Computed values

Task: estimate the r2SCAN result for Y7Sn3C2 (I4/mmm).
Answer: D_calc 5.55 g/cm³, formation energy with respect to competing phases -1 meV/atom, cohesion energy 5.30 eV/atom and DOS at EF 0.37 per eV per atom

Task: estimate the r2SCAN result for Ga2Pt3La (P6/mmm, #191).
Answer: D_calc 13.06 g/cm³, formation energy with respect to competing phases -7 meV/atom, cohesion energy 5.45 eV/atom and DOS at EF 0.31 per eV per atom

Q: What does r2SCAN give for Pd5HfSi (P4/mmm, #123)?
A: The D_calc is 11.28 g/cm³, the formation energy with respect to competing phases is -23 meV/atom, the cohesion energy is 5.32 eV/atom and the DOS at EF is 0.20 per eV per atom.

Q: What does HSEsol give for In8Sc7LaSe16 (C2/m, #12)?
A: The D_calc is 5.39 g/cm³ and the formation energy with respect to competing phases is 69 meV/atom.

Q: What does r²SCAN+rVV10 give for Re4As5S4 (F-43m, #216)?
A: The D_calc is 8.55 g/cm³, the formation energy with respect to competing phases is 9 meV/atom, the cohesion energy is 4.98 eV/atom and the DOS at EF is 0.21 per eV per atom.

Task: estimate the rev-vdW-DF2 result for GeS2 (P21/c, #14).
Answer: D_calc 3.12 g/cm³ and formation energy with respect to competing phases 12 meV/atom
Experimentally, GeS2 (β (low-temperature form)) has a density of 2.99 g/cm³.

Q: What does r²SCAN+rVV10 give for BeZnTe2 (I-42d, #122)?
A: The D_calc is 5.46 g/cm³, the formation energy with respect to competing phases is 6 meV/atom and the cohesion energy is 3.14 eV/atom.

Task: estimate the r2SCAN result for ZnCdSi2As4 (I-4, #82).
Answer: D_calc 4.88 g/cm³, formation energy with respect to competing phases 12 meV/atom and cohesion energy 3.15 eV/atom

Q: What does r2SCAN give for Cu2Pd6Mg (P42/mnm, #136)?
A: The D_calc is 10.21 g/cm³, the formation energy with respect to competing phases is 25 meV/atom, the cohesion energy is 4.04 eV/atom and the DOS at EF is 0.65 per eV per atom.

Task: estimate the optB88-vdW result for BiBa2 (I4/mmm, #139).
Answer: D_calc 6.03 g/cm³, formation energy with respect to competing phases 9 meV/atom and DOS at EF 0.57 per eV per atom

Q: What does r2SCAN give for TaTi2C3 (Pnma, #62)?
A: The D_calc is 8.25 g/cm³, the formation energy with respect to competing phases is -2 meV/atom, the cohesion energy is 7.64 eV/atom and the DOS at EF is 0.25 per eV per atom.

Q: What does r²SCAN+U give for MgNi2O4 (I41/amd)?
A: The D_calc is 4.90 g/cm³ and the formation energy with respect to competing phases is 37 meV/atom.

Task: estimate the r²SCAN+rVV10 result for ZnAg2SiO4 (Pc, #7).
Answer: D_calc 6.06 g/cm³, formation energy with respect to competing phases 10 meV/atom and cohesion energy 4.66 eV/atom

Task: estimate the r²SCAN+U result for VPtO4 (I41md, #109).
Answer: D_calc 8.29 g/cm³ and formation energy with respect to competing phases -4 meV/atom

Q: What does r2SCAN give for Zn3Pt2Y (P6/mmm, #191)?
A: The D_calc is 10.99 g/cm³, the formation energy with respect to competing phases is -8 meV/atom, the cohesion energy is 4.12 eV/atom and the DOS at EF is 0.44 per eV per atom.

Q: What does r²SCAN+rVV10 give for Bi3Cd2Ca2 (C2/m, #12)?
A: The D_calc is 7.38 g/cm³, the formation energy with respect to competing phases is 13 meV/atom, the cohesion energy is 2.68 eV/atom and the DOS at EF is 0.00 per eV per atom.

Task: estimate the r²SCAN+U result for MnDy2SbO7 (Imma, #74).
Answer: D_calc 7.63 g/cm³ and formation energy with respect to competing phases 9 meV/atom

Q: What does r2SCAN give for Hf2Ti2N3 (C2/m)?
A: The D_calc is 9.78 g/cm³, the formation energy with respect to competing phases is 0 meV/atom, the cohesion energy is 6.95 eV/atom and the DOS at EF is 0.42 per eV per atom.

Q: What does r2SCAN give for Nb3B4 (Immm) (no spin)?
A: The D_calc is 7.30 g/cm³, the cohesion energy is 7.11 eV/atom and the DOS at EF is 0.278 per eV per atom.
In experiments on Nb3B4 (D7b, orthorhombic, Immm), the density is 7.33 g/cm³.

Q: What does r²SCAN+rVV10 give for Al2Mg15Ba2 (R-3m, #166)?
A: The D_calc is 2.40 g/cm³, the formation energy with respect to competing phases is 24 meV/atom, the cohesion energy is 2.13 eV/atom and the DOS at EF is 0.37 per eV per atom.

Task: estimate the r2SCAN result for RuMgO4 (Cmcm, #63).
Answer: D_calc 4.05 g/cm³, formation energy with respect to competing phases 119 meV/atom and cohesion energy 4.75 eV/atom

Q: What does r2SCAN give for Al2Cu4Ca (I4/mmm, #139)?
A: The D_calc is 5.56 g/cm³, the formation energy with respect to competing phases is 30 meV/atom, the cohesion energy is 3.80 eV/atom and the DOS at EF is 0.30 per eV per atom.

Task: estimate the r2SCAN result for Pd2Ca3 (R-3, #148).
Answer: D_calc 4.28 g/cm³, formation energy with respect to competing phases -18 meV/atom, cohesion energy 3.51 eV/atom and DOS at EF 0.37 per eV per atom

Q: What does r²SCAN+U give for Mn3Ag4O8 (R32, #155)?
A: The D_calc is 6.81 g/cm³ and the formation energy with respect to competing phases is -31 meV/atom.